Simulation summary

We ran r2SCAN+rVV10 on adsorbed CF4 on the clean p(2×2)-reconstructed Si0.5Ge0.5(100) surface with buckled dimers (coverage 0.82 × 10¹⁴ cm⁻², molecular state) (remark: one random arrangement of the alloy) and found that its minimum non-bonding separation of adsorbate F from surface Si is 3.25 Å and its largest-magnitude change in C-F bond length on adsorption (signed) is 0.006 Å. When YAl2 (Fd-3m, cubic) (ideal stoichiometry) is calculated with RPBE + transition-state theory with r2SCAN vibrations (remark: the same calculation in r2SCAN missed its lab check on diffusion in compounds; a lower path may exist), the local Arrhenius slope −kB ∂ln D/∂(1/T) at 300 °C for net-transport, non-tracer D of whole formula units is 2.26 eV, the log10 of the mass-transport (not tracer) diffusion coefficient of whole formula units in cm²/s at 100 °C is -32.1, the log10 of the mass-transport (not tracer) diffusion coefficient of whole formula units in cm²/s at 300 °C is -21.3 and the log10 of the mass-transport (not tracer) diffusion coefficient of whole formula units in cm²/s at 400 °C is -18.3. When the reaction Hf(NMe2)4 → Hf(NMe2)3* + NMe2* (Hf(NMe2)4 = tetrakis(dimethylamido)hafnium) at a full inhibitor layer of 1-hexyne (bound by BuCCH → C6H9* + ½ H2; 5.4 per nm²) on clean W(110) surface (1.48 nm² of surface per supercell) is calculated with rev-vdW-DF2//r2SCAN+rVV10 (remark: not checked against measurements; from a constrained structure, not a true saddle), the transition-state energy referenced to the reactants at infinite separation is 5.83 eV, the activation energy Ea referenced to the adsorbed state is 6.38 eV and the inhibitor-induced shift in transition-state energy (inhibited minus uninhibited surface, each at its best site) is 8.83 eV. We ran r²SCAN on tetragonal (P42/nmc) HfO2 with Y on 9.38% of the cation sites and P on 9.38% of the cation sites (stress-free, one quasi-random Hf26Y3P3O64 cell) (remark: the same calculation in r2SCAN+rVV10 missed its lab check; the tetragonal cell is distorted, and is tetragonal only on average; the cell is held, and may deform if free) and found that its one third of the trace of the static dielectric tensor at fixed strain is 32.4, its ε_min^S (static, smallest principal value) is 23.6, its intermediate principal static κ at fixed strain is 31.7 and its largest principal static dielectric constant at fixed strain is 41.8. We ran r2SCAN+rVV10 on the ClF3/anatase TiO2(101) adsorption system with a bare substrate (coverage 0.86 × 10¹⁴ cm⁻², molecular state) (remark: at best metastable, as a reacted form is lower in r2SCAN+rVV10) and found that its shortest bond from adsorbate F to surface Ti is 2.18 Å, its shortest bond from adsorbate Cl to surface O is 2.03 Å and its largest-magnitude change in Cl-F bond length on adsorption (signed) is 0.138 Å. When the reaction Ti(NMe2)4 → Ti(NMe2)3* + NMe2* (Ti(NMe2)4 = tetrakis(dimethylamido)titanium) on a-HfO2 (6.7 OH/nm²) (1.19 nm² of surface per supercell) is calculated with rev-vdW-DF2//r2SCAN+rVV10 (remark: not checked against measurements; one patch of a glass that a learned potential made), the reaction energy with the products still adsorbed, referenced to the separated reactants is -0.29 eV. We ran ωB97M-V//ωB97X-D3(BJ) on the gas-phase dissociation SbH2(NMe2)⁻ → SbH(NMe2) + H⁻ (remark: not checked against measurements; the ion is at best metastable) and found that its E_diss at 0 K is 1.65 eV. We ran rev-vdW-DF2 on r2SCAN+rVV10 geometries on one HCl molecule in amorphous Si4O5N2 network (most stable site in a single supercell, center 2.72 Å from the nearest unperturbed host atom, shortest guest–host distance d(H–O) = 2.23 Å) (remark: not checked against measurements; a learned potential made the glass; for the intact gas, which may also react with the glass) and found that its ΔE_sol (free gas → dissolved state, negative if exothermic) is -0.11 eV. We ran PBEsol on r2SCAN+rVV10 geometries on a polar o-phase (Pca21) ZrO2 (011) film with 8 layers of metal ions and vacuum on both sides (polar c axis, 1×2 supercell, 1 F⁻ adsorbed on the positive surface and as many O replaced by F on the negative surface per 76 Å² cell) (remark: not checked against measurements) and found that its polymorph energy of the bulk from which the slab was cut, measured from the monoclinic (P21/c) bulk is 52.3 meV per cation. We ran r2SCAN-D4//PBE0-D3(BJ) on the gas-phase reaction Al(CH3)Cl2 → AlCl + CH3Cl (remark: the same calculation in ωB97M-V missed its lab check on main-group barriers; the program warned about an electronic state) and found that its enthalpy barrier at 298 K for one step is 415.6 kJ/mol. When the band of the antisymmetric Mo-O stretch of O bonded to Mo and Ru (one mode per cell) at the reacting site after the step MoO2Cl2 → MoO2Cl* + Cl* on clean Ru(0001) surface (computational cell 1.0 nm² in area) is calculated with GGA-PBEsol (remark: not checked against measurements; the product may have lower forms), the IR band intensity per simulation cell (electric field along the surface normal) is 0.0 km/mol. We ran optB88-vdW//rev-vdW-DF2 on CH2N* → HCN* + H* on the Mo/N-terminated β-Mo2N(001) surface (remark: the same calculation in rev-vdW-DF2 missed its lab check) and found that its forward activation barrier from the adsorbed reactant is 0.48 eV. When a Zn atom (bonded to 4 O; 3.82 Å from the defect) at interstitial H (charge +1; as a hydroxyl; nearest metals Ga at 2.3 Å, In at 2.8 Å, In at 2.9 Å, In at 3.2 Å and In at 3.3 Å) in low-density a-InGaZnO4 (ρ = 5.53 g/cm³) is calculated with HSE06 on r2SCAN geometries (remark: such values missed their lab check; a learned potential made the glass; the sign means little, as η is near 1), the C_Q(⁶⁷Zn) is -44.8 MHz. We ran r²SCAN on an unsupported Ø 1.25 nm nanowire with [110] axial orientation, made of NbP (niobium phosphide) (I4_1md, tetragonal) (36-atom Nb18P18 repeat unit, axial transport at 300 K) (remark: not checked against measurements; partly reconstructed from the ideal cut; magnetic here, unlike the bulk, perhaps spuriously; functionals differ widely on its moments; its moments gain little, and may vanish with more k-points; the k-mesh may miscount a channel) and found that its ballistic conductance Gb is 2.31 G₀, its ballistic conductance per unit area is 0.146 ×10¹⁵ S/m², its Sharvin conductance per unit area relative to the bulk value is 2.21, its σ/σ_bulk (same constant τ) is 0.904 and its percentage of ballistic conductance carried by majority-spin electrons is 60 %. We ran r2SCAN+rVV10//rev-vdW-DF2 on CH3CHCH2* → CH3CCH2* + H* on the N-terminated ε-TaN(10-11) surface (remark: the same calculation in rev-vdW-DF2 missed its lab check) and found that its forward activation barrier from the adsorbed reactant is 0.90 eV and its apparent activation energy relative to the gas-phase reactant is -1.49 eV. When one CO2 molecule in low-density SiO2 glass (passing through one cell's bottleneck ring (9 Si, 9 O), centered 2.81 Å from the nearest glass atom before insertion, nearest contact O···O = 2.72 Å) is calculated with rev-vdW-DF2 on r2SCAN+rVV10 geometries (remark: not checked against measurements; the glass is a bond-switching model), the permeation energy barrier ΔE_perm (top of the easiest pathway through the glass, with the free gas as zero) is -0.16 eV and the migration barrier from the lowest-energy site to the highest saddle point on the most favorable path through the glass is 0.22 eV. When F–P bond cleavage in adsorbed PF, leaving F* and P*, on CoSi2(111) with Si termination is calculated with rev-vdW-DF2, the d(F–P) at the transition state for the bond being cleaved is 1.86 Å, the ν‡ (magnitude of the imaginary frequency, fixed slab) is 166 cm-1, the Q_ads^TS (Bader, net) is -0.68 e and the E_ZPE(TS) − E_ZPE(IS) is -0.03 eV. When the reaction GaCH3(g) + H* → GaH(CH3)* (insertion in a surface bond) at a surface Al atom on H-terminated AlN(0001) (H coverage of 3/4 monolayer, surface supercell of 1.00 nm²) is calculated with r2SCAN+rVV10 (remark: other bonds change too), the ΔZPE of reaction (separated reactants → product) is 0.09 eV. When the isolated neutral Fe–Rb diatomic system (different orbitals for different spins, lowest state found) is calculated with scalar-relativistic r2SCAN, the excess of α over β electrons at an interatomic distance of 0.6 Å is 1, the excess of α over β electrons at an interatomic distance of 0.7 Å is 1, the excess of α over β electrons at an interatomic distance of 0.8 Å is 1, the excess of α over β electrons at an interatomic distance of 0.9 Å is 1, the excess of α over β electrons at an interatomic distance of 1 Å is 1 and the excess of α over β electrons at an interatomic distance of 1.1 Å is 1. We ran HSE06 on r2SCAN geometries on Si3Ge (P-4m2) with As on 2.08% of the Si sites (7.5×10²⁰ cm⁻³) (ordered alloy, periodic array of neutral dopants, site beside 2 Si and 2 Ge, at the undoped r2SCAN lattice, site symmetry mm2, no spin-orbit coupling) (remark: not checked against measurements; another form is close in energy, and other methods may prefer it) and found that its Fermi-surface band velocity as a fraction of the undoped band's, corrected for folding by the dopant superlattice is 0.99, its Fermi-surface spectral weight of the unfolded band is 92 %, its relative As weight in the band's Fermi-surface states is 5.0 % and its site-projected band weight at the Fermi surface (replaced atom, before doping) is 1.5 %. We ran ωB97M-V/C-PCM//B3LYP-D4 on the aqueous cleavage of the Ga-O bond of Ga(OH)2(H2O)-OSi(OH)3 (a cluster model of a silicate of Ga) by water (3 further explicit waters, in pure water, hydrolysis) (remark: this method missed its lab check; includes the metal's uptake of water; the metal may hold too few waters; forms with a further bridge, which can be much lower, were left out) and found that its ΔGRC relative to isolated reactants (T = 25 °C) is -16.9 kJ/mol and its G(product complex) − G(separated reactants) at 25 °C is 5.6 kJ/mol. When vacancy-mediated migration of copper in MoN (molybdenum mononitride) (Pnma, orthorhombic) (replacing molybdenum, paired with a molybdenum vacancy, with b < c < a) is calculated with RPBE on r2SCAN geometries (remark: not checked against measurements; the perfect host can distort, which makes this less sure; a structure wasn't relaxed in its final electronic state; activation energies built on it missed their lab check), the energy barrier for migration parallel to [010] is 2.59 eV, the upper bound on the migration barrier within the (100) plane is 2.78 eV, the upper bound on the barrier to 3D long-range migration, Em is 3.04 eV and the peak energy of the highest impurity–vacancy exchange step, measured from the most strongly bound impurity–vacancy pair is 2.59 eV. We ran r2SCAN+rVV10 on the reaction Si-Si + HF → Si-F + H-Si of one molecule with one Si-Si bond in amorphous silicon nitride with excess silicon and 13 at.% incorporated H (SiN:H, simulated as Si52N56H16) (at one representative 2.33 Å bond, attacked Si coordinated to 3 N and 1 Si, leaving Si coordinated to 2 N and 2 Si at 102°, 111° and 134° to that bond) (remark: this method missed its lab check on reaction energies; the glass is a bond-switching model) and found that its reaction energy relative to the gas-phase molecule and the pristine glass (negative = exothermic) is -1.21 eV. We ran LDA on layered hexagonal phase of Al0.75Sc0.25N with a boron cation fraction of 8.33%, constrained to stay flat (in-plane lattice fixed to that of wurtzite (0001) at +3% biaxial strain, one Al32Sc12B4N48 special quasirandom structure) (remark: not checked against measurements) and found that its ΔE relative to the wurtzite film is 77.4 meV per formula unit.